Simulation summary

La7Ni16 [I-42m] (r2SCAN structure) was studied in PBEsol + Boltzmann transport with a constant relaxation time (remark: the same calculation in r2SCAN missed its lab check on Hall coefficients for a constant mean free path), where its ordinary Hall coefficient for B ∥ a and ω$_{cτ}$ ≪ 1 at 295 K (R$_H$ < 0 for electrons) equals 8.10 ×10⁻¹⁰ m³/C, its R$_H$ (ordinary, B → 0, B ∥ c, T = 295 K, negative if electron-like) equals 4.01 ×10⁻¹⁰ m³/C and its ordinary R$_H$ at 295 K (low-field limit, directional average, negative if electron-like) equals 6.74 ×10⁻¹⁰ m³/C.

gaseous WSF4 (name: tetrafluorosulfidotungsten) was studied in binary-encounter-Bethe (BEB) theory on Hartree-Fock orbitals with an ωB97M-V threshold (remark: not checked against measurements; Hartree-Fock's electronic state may differ from DFT's), where its ⟨σ$_{ion}$ v⟩ for Maxwellian electrons at kT_e = 2 eV equals 9.1e-17 m³/s, its ⟨σ$_{ion}$ v⟩ for Maxwellian electrons at kT_e = 3 eV equals 9.4e-16 m³/s, its ⟨σ$_{ion}$ v⟩ for Maxwellian electrons at kT_e = 5 eV equals 7.7e-15 m³/s and its ⟨σ$_{ion}$ v⟩ for Maxwellian electrons at kT_e = 10 eV equals 5e-14 m³/s.

the aqueous conversion of [Zr(HPO4)(OH)3(H2O)2]⁻ (distorted octahedral, singlet, ligand bound by 1 phosphoryl O, protonated at phosphoryl O) to [Zr(HPO4)(OH)3(H2O)]⁻ (octahedral, singlet, ligand bound by 2 phosphoryl O, protonated at phosphoryl O) (balanced by liquid water; ligand, in any protonation state: phosphate) was studied in ωB97M-V/SMD//B3LYP-D4 with no outer waters (remark: not checked against measurements), where its standard free energy change ΔG° at 25 °C equals 0.0 kJ/mol.

One H2O molecule in amorphous SiO2 with one OH group to six Si (modelled as Si36O75H6) (at one cell's bottleneck, in a ring of 7 Si and 7 O atoms, centred 2.04 Å from the nearest atom of the undisturbed glass, closest contact H to O 1.97 Å) was studied in transition-state theory on r2SCAN+rVV10 (remark: not checked against measurements; the glass is a bond-switching model; uncertain by an order of magnitude or more; a real film may be far more permeable), where its log10 permeability coefficient (mol m⁻¹ s⁻¹ Pa⁻¹) for that cell at 200 °C, dilute gas equals -17.0 and its log10 permeability coefficient (mol m⁻¹ s⁻¹ Pa⁻¹) for that cell at 400 °C, dilute gas equals -16.4.

the elementary step MoOF* + * → MoF* + O* on Mo(111) was studied in r2SCAN+rVV10//rev-vdW-DF2 (remark: this method puts whole depositions too far uphill), where its reaction energy for separately adsorbed reactants and products equals 0.18 eV.

Within binary-encounter-Bethe (BEB) theory on Hartree-Fock orbitals with an ωB97M-V threshold, gaseous HfHF (name: fluorohydridohafnium) (remark: not checked against measurements; Hartree-Fock's electronic state may differ from DFT's; spin-contaminated) is found to have a total electron impact ionisation cross-section at 50 eV of 6.38 Å², a total electron impact ionisation cross-section at 70 eV of 6.49 Å², a total electron impact ionisation cross-section at 100 eV of 6.20 Å², a total electron impact ionisation cross-section at 200 eV of 4.91 Å², a total electron impact ionisation cross-section at 500 eV of 2.93 Å² and a total electron impact ionisation cross-section at 1000 eV of 1.79 Å².

one absorbed water molecule (undissociated or split into a hydroxyl pair) in an amorphous oxide with cation ratio In:Ga:Zn = 2:1:2 (Fermi level at the conduction band minimum, against water vapour) was studied in r2SCAN (remark: a learned potential made the glass; not checked against measurements, and a related check on crystals missed; without dispersion), where its standard deviation over sites beside voids of the formation energy (charge 0, as two hydroxyls) equals 0.36 eV and its standard deviation over sites beside voids of the formation energy (charge 0, as a whole molecule) equals 0.26 eV.

AlNi [Pm$\bar{3}$m] (pulled along [111] under a steady isostatic pressure of 4 GPa, otherwise free to deform, stress and strain zeroed after pressurization) was studied in r2SCAN, where its lateral strain ε$_{lat}$ normal to the plane containing the load axis and [1$\bar{1}$0] at 1% longitudinal tensile strain equals -0.2 %, its lateral strain ε$_{lat}$ normal to the plane containing the load axis and [1$\bar{1}$0] at 2.5% longitudinal tensile strain equals -0.5 %, its lateral strain ε$_{lat}$ normal to the plane containing the load axis and [1$\bar{1}$0] at 5% longitudinal tensile strain equals -1.0 %, its lateral strain ε$_{lat}$ normal to the plane containing the load axis and [1$\bar{1}$0] at 7.5% longitudinal tensile strain equals -1.5 %, its lateral strain ε$_{lat}$ normal to the plane containing the load axis and [1$\bar{1}$0] at 10% longitudinal tensile strain equals -2.0 % and its lateral strain ε$_{lat}$ normal to the plane containing the load axis and [1$\bar{1}$0] at 12.5% longitudinal tensile strain equals -2.5 %.

Within scalar-relativistic ωB97M-V, the V–I pair (neutral atoms, isolated) (zero of energy at infinitely separated atoms, lowest electronic state obtained) (remark: not checked against measurements) is found to have a potential energy of interaction with the atoms 0.3 Å apart of 7809.8 eV, a potential energy of interaction with the atoms 0.35 Å apart of 5277.6 eV, a potential energy of interaction with the atoms 0.4 Å apart of 3713.7 eV, a potential energy of interaction with the atoms 0.45 Å apart of 2699.9 eV, a potential energy of interaction with the atoms 0.5 Å apart of 1987.1 eV and a potential energy of interaction with the atoms 0.6 Å apart of 1087.8 eV.

Within r2SCAN-D4/SMD//B3LYP-D4 with no outer waters, the aqueous conversion of [Y(SO4)(H2O)7]⁺ (square antiprismatic, singlet, ligand bound by 1 sulfuryl O) to [Y(SO4)(H2O)6]⁺ (square antiprismatic, singlet, ligand bound by 2 sulfuryl O) (balanced by liquid water; ligand, in any protonation state: sulfate) (remark: not checked against measurements) is found to have a standard free energy change ΔG° at 25 °C of 1.3 kJ/mol.

anatase-type TiO$_2$ with Ti-site co-doping by 1 Al and 1 P per 8 formula units (most stable configuration found, cell and ions fully relaxed, P1 symmetry, ideal anatase axes (a ≤ b), single-domain response at fixed strain, T = 0 K) was studied in LDA (remark: the same calculation in r2SCAN+rVV10 missed its lab check), where its smallest principal value of the zero-frequency dielectric tensor equals 17.6, its principal static dielectric constant ε$_2$ (ε$_1$ ≤ ε$_2$ ≤ ε$_3$) equals 29.8 and its largest principal zero-frequency dielectric constant equals 36.7.

Within r2SCAN, CsCl-type RuTi (DFT-r2SCAN optimised crystal structure) is found to have a v$_F$ (Fermi-surface average) of 7.49 ×10⁵ m/s.